Simulation summary

orthorhombic HfGaZn (space group Imma, No. 74), using the HfGaAl cell parameters / r2SCAN+SOC / mean density of states in a window of roughly ±0.2 eV centred on EF 0.511 states/eV per atom
cubic Cu3Cd (space group Pm-3m, No. 221), using the Au3Cd cell parameters / N12-SX / theoretical band-gap energy 0.00 eV
tetragonal BaHgGa2Al (space group I-4m2, No. 119) / r²SCAN / minimum optical phonon frequency ω_min at the Γ point (imaginary modes negative) 52.84 cm^-1
zinc-blende CuO, uniaxial strain ε = -1.2% along [110] / r²SCAN / mean density of states in a window of roughly ±0.2 eV centred on EF 1.153 states/eV per atom / ⟨vF⟩ 2.860 10⁵ m/s / energy difference ΔE with respect to the unstrained lattice 0.224 meV/atom / uniaxial stress (tension positive) -0.582 GPa
rhombohedral Ga5P2Sb3 (space group R3m, No. 160) / PET-MAD-S 1.6 (machine-learned potential) / bulk modulus B0 58 GPa
hcp Fe (space group P63/mmc), -0.75% biaxial strain in the (11-20) plane / LDA / minimum optical phonon frequency ω_min at the Γ point (imaginary modes negative) 258.9 cm^-1
GaN, uniaxial strain ε = +2.4% along [1-100] / PET-OMat-S (machine-learned potential) / energy difference ΔE with respect to the unstrained lattice 6.225 meV/atom / uniaxial stress (tension positive) 6.976 GPa
orthorhombic TiAgGa (space group Amm2, No. 38) / r2SCAN+SOC / E_form -0.20 eV atom⁻¹
monoclinic SrCaAg3In (space group Cm, No. 8) / HSE12s / cell volume per atom 26.4 A^3/atom
trigonal LiTlS (space group P3m1, No. 156) / MACE-MPA-0 (machine-learned potential) / elastic modulus C44 3.58 GPa / Poisson's ratio (Voigt–Reuss–Hill average) 0.304 / longitudinal sound velocity vl (polycrystalline) 2.154 km s⁻¹ / transverse sound velocity vt of the polycrystalline aggregate 1.142 km s⁻¹ / ΘD (elastic) 130.2 K
monoclinic Zn3Pt6CoNi2 (space group C2/m, No. 12), using the Mg3Pt6CoNi2 cell parameters / HSE06 / mean density of states in a window of roughly ±0.4 eV centred on EF 0.257 states/eV per atom / near-EF spin polarization -19.51 % / highest spin moment of any atom 2.608 μB
hexagonal BaCuSi (space group P-6m2, No. 187) / r2SCAN+D3(BJ) / ρλ figure of merit for basal-plane transport 11.62 10⁻¹⁶ Ω m² / ρ0λ along c 119.2 10⁻¹⁶ Ω m²